Simulation summary

Within DFT (PBE), SrAg₂As₂ (space group I4/mmm, tetragonal) is found to have a volume of 22.7 Å³ per atom.
Within RPBE, a two-dimensional (2D) nanosheet of TiSnS₄ (space group P2/m, monoclinic) (2 layers thick) is found to have a calculated band gap of 0.00 eV.
Within DFT (PBEsol), HfTiZr₂O₈ (space group C222, orthorhombic) is found to have a calculated band gap of 2.99 eV.
Within DFT (PBE), In_{Zn} in HgZnSeTe (space group R3m, rhombohedral) (substitution level 1/7) (remark: doubtful: the moment doesn't fit the electron count, so bands are partly filled on this k-mesh) is found to have a net spin moment of the cell of 0.562 μB and a largest spin moment on one atom of 0.104 μB.